Sr2GeS4 (space group Ama2), start: r²SCAN; GW (G0W0 from r²SCAN); calculated band gap 4.46 eV